Zn3SnTe4 (Pm-3m)
functional: PET-MAD-S 1.6 (machine-learned potential)
remark: doubtful: the cell and its end members may not have kept one structure
energy of mixing from SnTe and ZnTe in the Fm-3m structure: 34.73 meV/atom

ZnSn3Te4 (Pm-3m)
functional: PET-MAD-S 1.6 (machine-learned potential)
remark: doubtful: the cell and its end members may not have kept one structure
energy of mixing from SnTe and ZnTe in the Fm-3m structure: 44.02 meV/atom